Calculated properties

* NpSi (Cmcm): r²SCAN states at Fermi level with spin-orbit coupling 0.74 per eV per atom
* Pb₂BiUO₈ (Cmmm): r²SCAN states at Fermi level with spin-orbit coupling 0.24 per eV per atom
* Ce₆BiS₁₂ (R3̄): r²SCAN+rVV10 states at Fermi level with spin-orbit coupling 1.47 per eV per atom
* IrPdPt (P3m1): r²SCAN states at Fermi level with spin-orbit coupling 1.37 per eV per atom
* BaAu₂Zn₅ (Immm): r²SCAN states at Fermi level with spin-orbit coupling 0.40 per eV per atom
* Rb₆PbF₁₂ (R3̄): r²SCAN states at Fermi level with spin-orbit coupling 0.77 per eV per atom
* V₄Re (R3̄m): r²SCAN states at Fermi level with spin-orbit coupling 1.12 per eV per atom
* K₂Cu₂HfTe₄ (C2/m): r²SCAN+rVV10 states at Fermi level with spin-orbit coupling 0.11 per eV per atom
* Sr₂Pt₃Al₉ (Cmcm): r²SCAN states at Fermi level with spin-orbit coupling 0.16 per eV per atom
* WFe₂Ni (I4̄m2): r²SCAN states at Fermi level with spin-orbit coupling 0.56 per eV per atom, cohesive energy with spin-orbit coupling 5.19 eV/atom
* Mg₆AuGa₂ (Immm): r²SCAN states at Fermi level with spin-orbit coupling 0.40 per eV per atom
* HfPd₈Zn₂ (C2/m): r²SCAN states at Fermi level with spin-orbit coupling 0.51 per eV per atom
* Sc₂PTe (P6₃/mmc): r²SCAN states at Fermi level with spin-orbit coupling 0.50 per eV per atom
* Cr₂RhTe₆ (P3̄1m): r²SCAN+rVV10 states at Fermi level with spin-orbit coupling 0.50 per eV per atom
* MnPdSb₆ (C2/m): r²SCAN+rVV10 states at Fermi level with spin-orbit coupling 0.43 per eV per atom
* Mn6Rh5Au (Immm): r²SCAN states at Fermi level with spin-orbit coupling 0.47 per eV per atom
* RbAg₂HfBr₈ (P1̄): r²SCAN+rVV10 states at Fermi level with spin-orbit coupling 0.19 per eV per atom
* Ni6PdPt12 (R-3): r²SCAN states at Fermi level with spin-orbit coupling 1.16 per eV per atom
* BaPt₂Al₂ (I4/mmm): r²SCAN states at Fermi level with spin-orbit coupling 0.41 per eV per atom
* Ta₃SiN (Cmcm): r²SCAN states at Fermi level with spin-orbit coupling 0.33 per eV per atom, cohesive energy with spin-orbit coupling 7.24 eV/atom
* TlCa₃Fe₂O₈ (Pmm2): r²SCAN+U states at Fermi level with spin-orbit coupling 0.10 per eV per atom
* HfNb₅C₆ (C2/m): r²SCAN states at Fermi level with spin-orbit coupling 0.33 per eV per atom, cohesive energy with spin-orbit coupling 7.67 eV/atom
* NaYCu₂Sb₂ (P3̄m1): r²SCAN states at Fermi level with spin-orbit coupling 0.14 per eV per atom
* SrPt₄Sn (F4̄3m): r²SCAN states at Fermi level with spin-orbit coupling 0.55 per eV per atom
* Pr3Tl (Pm-3m): r²SCAN (remark: 4f levels left out) states at Fermi level with spin-orbit coupling 1.03 per eV per atom
* La₅Sn (C2/m): r²SCAN states at Fermi level with spin-orbit coupling 1.24 per eV per atom
* La3CuSn3 (C2/m): r²SCAN states at Fermi level with spin-orbit coupling 0.46 per eV per atom
* Ti₂Pt₂In (P4₂/mnm): r²SCAN states at Fermi level with spin-orbit coupling 0.64 per eV per atom
* Ba₂AuP₃ (Fmmm): r²SCAN+rVV10 states at Fermi level with spin-orbit coupling 0.34 per eV per atom
* HfTi₂NiIr₂Al₃ (Amm2): r²SCAN states at Fermi level with spin-orbit coupling 0.17 per eV per atom, cohesive energy with spin-orbit coupling 5.68 eV/atom
* Ca₂YbCu₂O₄Br₂ (I4/mmm): r²SCAN+U+rVV10 states at Fermi level with spin-orbit coupling 0.53 per eV per atom
* Hf6MoPd (I4/mmm): r²SCAN states at Fermi level with spin-orbit coupling 1.13 per eV per atom